DFT results

isolated system of one neutral chlorine atom and one neutral rubidium atom, lowest electronic state found, head-on collision, vs. center-of-mass energy
functional: scalar-relativistic Hartree-Fock
remark: not checked against measurements
distance of closest approach at 1000 eV: 0.535 Å
distance of closest approach at 3000 eV: 0.3587 Å

isolated system of one neutral potassium atom and one neutral iodine atom, lowest electronic state found, head-on collision, vs. center-of-mass energy
functional: scalar-relativistic ωB97M-V
remark: not checked against measurements
distance of closest approach at 1 eV: 2.155 Å
distance of closest approach at 3 eV: 2.051 Å
distance of closest approach at 10 eV: 1.823 Å
distance of closest approach at 30 eV: 1.513 Å
distance of closest approach at 100 eV: 1.173 Å
distance of closest approach at 300 eV: 0.870 Å

an isolated pair of neutral Ti and Ni atoms, lowest electronic state found, head-on collision, by centre-of-mass energy
functional: scalar-relativistic ωB97M-V
remark: not checked against measurements
distance of closest approach at 1 eV: 1.617 Å
distance of closest approach at 3 eV: 1.497 Å
distance of closest approach at 10 eV: 1.319 Å
distance of closest approach at 30 eV: 1.132 Å
distance of closest approach at 100 eV: 0.906 Å
distance of closest approach at 300 eV: 0.700 Å

isolated system of one neutral germanium atom and one neutral indium atom, lowest electronic state found, head-on collision, vs. center-of-mass energy
functional: scalar-relativistic LDA
remark: not checked against measurements; the basis may hold a barely bound electron too tightly
distance of closest approach at 3000 eV: 0.4601 Å

isolated system of one neutral cobalt atom and one neutral yttrium atom, lowest electronic state found, head-on collision, vs. center-of-mass energy
functional: scalar-relativistic CCSD(T)
remark: not checked against measurements; less sure, as one determinant describes the pair poorly
distance of closest approach at 1 eV: 1.596 Å
distance of closest approach at 3 eV: 1.528 Å
distance of closest approach at 10 eV: 1.392 Å
distance of closest approach at 30 eV: 1.219 Å

isolated system of one neutral potassium atom and one neutral yttrium atom, lowest electronic state found, head-on collision, vs. center-of-mass energy
functional: scalar-relativistic Hartree-Fock
remark: not checked against measurements
distance of closest approach at 1 eV: 2.722 Å
distance of closest approach at 3 eV: 2.281 Å
distance of closest approach at 10 eV: 1.839 Å
distance of closest approach at 30 eV: 1.468 Å
distance of closest approach at 100 eV: 1.101 Å
distance of closest approach at 300 eV: 0.821 Å

isolated system of one neutral fluorine atom and one neutral lanthanum atom, lowest electronic state found, head-on collision, vs. center-of-mass energy
functional: scalar-relativistic r²SCAN
remark: not checked against measurements
distance of closest approach at 1000 eV: 0.4912 Å

an isolated pair of neutral Cu and As atoms, lowest electronic state found, head-on collision, by centre-of-mass energy
functional: scalar-relativistic ωB97M-V
remark: not checked against measurements
distance of closest approach at 1 eV: 1.710 Å
distance of closest approach at 3 eV: 1.621 Å
distance of closest approach at 10 eV: 1.449 Å
distance of closest approach at 30 eV: 1.240 Å
distance of closest approach at 100 eV: 0.998 Å
distance of closest approach at 300 eV: 0.791 Å

isolated system of one neutral bromine atom and one neutral strontium atom, lowest electronic state found, head-on collision, vs. center-of-mass energy
functional: scalar-relativistic ωB97M-V
remark: not checked against measurements
distance of closest approach at 1000 eV: 0.625 Å
distance of closest approach at 3000 eV: 0.4421 Å

an isolated pair of neutral Ca and I atoms, lowest electronic state found, head-on collision, by centre-of-mass energy
functional: scalar-relativistic LDA
remark: not checked against measurements
distance of closest approach at 1 eV: 2.033 Å
distance of closest approach at 3 eV: 1.945 Å
distance of closest approach at 10 eV: 1.753 Å
distance of closest approach at 30 eV: 1.487 Å
distance of closest approach at 100 eV: 1.159 Å
distance of closest approach at 300 eV: 0.868 Å

isolated system of one neutral cobalt atom and one neutral tantalum atom, lowest electronic state found, head-on collision, vs. center-of-mass energy
functional: scalar-relativistic ωB97M-V
remark: not checked against measurements; lacks spin-orbit coupling, which matters here
distance of closest approach at 1 eV: 1.710 Å
distance of closest approach at 3 eV: 1.596 Å
distance of closest approach at 10 eV: 1.437 Å
distance of closest approach at 30 eV: 1.260 Å
distance of closest approach at 100 eV: 1.043 Å

isolated system of one neutral molybdenum atom and one neutral lanthanum atom, lowest electronic state found, head-on collision, vs. center-of-mass energy
functional: scalar-relativistic ωB97M-V
remark: not checked against measurements
distance of closest approach at 1 eV: 1.836 Å
distance of closest approach at 3 eV: 1.768 Å
distance of closest approach at 10 eV: 1.633 Å
distance of closest approach at 30 eV: 1.452 Å
distance of closest approach at 100 eV: 1.208 Å
distance of closest approach at 300 eV: 0.967 Å

isolated system of one neutral argon atom and one neutral nickel atom, lowest electronic state found, head-on collision, vs. center-of-mass energy
functional: scalar-relativistic LDA
remark: not checked against measurements
distance of closest approach at 1 eV: 1.660 Å
distance of closest approach at 3 eV: 1.542 Å
distance of closest approach at 10 eV: 1.357 Å
distance of closest approach at 30 eV: 1.147 Å
distance of closest approach at 100 eV: 0.894 Å
distance of closest approach at 300 eV: 0.691 Å

an isolated pair of neutral Ne and Ag atoms, lowest electronic state found, head-on collision, by centre-of-mass energy
functional: scalar-relativistic ωB97M-V
remark: not checked against measurements
distance of closest approach at 1000 eV: 0.4886 Å
distance of closest approach at 3000 eV: 0.3204 Å

isolated neutral Sr–Sr diatomic system, lowest electronic state found, head-on collision, vs. center-of-mass energy
functional: scalar-relativistic ωB97M-V
remark: not checked against measurements
distance of closest approach at 1000 eV: 0.637 Å
distance of closest approach at 3000 eV: 0.4555 Å

isolated system of one neutral phosphorus atom and one neutral niobium atom, lowest electronic state found, head-on collision, vs. center-of-mass energy
functional: scalar-relativistic CCSD(T)
remark: not checked against measurements
distance of closest approach at 3000 eV: 0.355 Å

isolated system of one neutral sodium atom and one neutral calcium atom, lowest electronic state found, head-on collision, vs. center-of-mass energy
functional: scalar-relativistic PBE0
remark: not checked against measurements
distance of closest approach at 1000 eV: 0.406 Å
distance of closest approach at 3000 eV: 0.2467 Å

an isolated pair of neutral Mn and La atoms, lowest electronic state found, head-on collision, by centre-of-mass energy
functional: scalar-relativistic r²SCAN
remark: not checked against measurements; r2SCAN's free La atom has a configuration that isn't the lowest in CCSD(T)
distance of closest approach at 1 eV: 1.719 Å
distance of closest approach at 3 eV: 1.640 Å
distance of closest approach at 10 eV: 1.485 Å
distance of closest approach at 30 eV: 1.295 Å
distance of closest approach at 100 eV: 1.060 Å

isolated system of one neutral fluorine atom and one neutral hafnium atom, lowest electronic state found, head-on collision, vs. center-of-mass energy
functional: scalar-relativistic PBE0
remark: not checked against measurements
distance of closest approach at 300 eV: 0.690 Å
distance of closest approach at 1000 eV: 0.4901 Å
distance of closest approach at 3000 eV: 0.3353 Å

isolated system of one neutral chlorine atom and one neutral zinc atom, lowest electronic state found, head-on collision, vs. center-of-mass energy
functional: scalar-relativistic LDA
remark: not checked against measurements
distance of closest approach at 1000 eV: 0.4971 Å
distance of closest approach at 3000 eV: 0.3305 Å

isolated system of one neutral hydrogen atom and one neutral scandium atom, lowest electronic state found, head-on collision, vs. center-of-mass energy
functional: scalar-relativistic ωB97M-V
remark: not checked against measurements
distance of closest approach at 1 eV: 1.173 Å
distance of closest approach at 3 eV: 1.071 Å
distance of closest approach at 10 eV: 0.870 Å
distance of closest approach at 30 eV: 0.651 Å
distance of closest approach at 100 eV: 0.4397 Å
distance of closest approach at 300 eV: 0.2756 Å

isolated system of one neutral copper atom and one neutral osmium atom, lowest electronic state found, head-on collision, vs. center-of-mass energy
functional: scalar-relativistic Hartree-Fock
remark: not checked against measurements
distance of closest approach at 300 eV: 0.866 Å
distance of closest approach at 1000 eV: 0.654 Å
distance of closest approach at 3000 eV: 0.480 Å

isolated system of one neutral silicon atom and one neutral gallium atom, lowest electronic state found, head-on collision, vs. center-of-mass energy
functional: scalar-relativistic LDA
remark: not checked against measurements
distance of closest approach at 1 eV: 1.687 Å
distance of closest approach at 3 eV: 1.594 Å
distance of closest approach at 10 eV: 1.410 Å
distance of closest approach at 30 eV: 1.172 Å
distance of closest approach at 100 eV: 0.898 Å
distance of closest approach at 300 eV: 0.688 Å

isolated system of one neutral bromine atom and one neutral rubidium atom, lowest electronic state found, head-on collision, vs. center-of-mass energy
functional: scalar-relativistic ωB97M-V
remark: not checked against measurements
distance of closest approach at 1 eV: 2.080 Å
distance of closest approach at 3 eV: 1.987 Å
distance of closest approach at 10 eV: 1.782 Å
distance of closest approach at 30 eV: 1.492 Å
distance of closest approach at 100 eV: 1.152 Å
distance of closest approach at 300 eV: 0.869 Å